Computed values

Compound & System & Method & Remark & Log10 of the rate of crossing the barrier in s⁻¹ (from the gas at 1 Torr, per free site, 25 °C) & Log10 of the rate of crossing the barrier in s⁻¹ (from the gas at 1 Torr, per free site, 250 °C) & Log10 of the rate of crossing the barrier in s⁻¹ (from the gas at 1 Torr, per free site, 600 °C) & Log10 of the rate constant of crossing the barrier in s⁻¹ (from the adsorbed state, 25 °C) & Log10 of the rate constant of crossing the barrier in s⁻¹ (from the adsorbed state, 250 °C) & Log10 of the rate constant of crossing the barrier in s⁻¹ (from the adsorbed state, 600 °C) \\
\hline
α-quartz SiO2(0001) carrying 9.7 F per nm² & etch step (*O)2SiF2 + F(g) → (*O)SiF3 + *O• (F• breaking the Si-O back bond, from the Si side), 1.44 nm² surface cell & transition-state theory on r2SCAN+rVV10 & this method missed its lab check on barriers; semilocal DFT tends to lower or remove radicals' barriers & 4.0 & 3.9 & 3.9 & 7.2 & 9.4 & 10.6 \\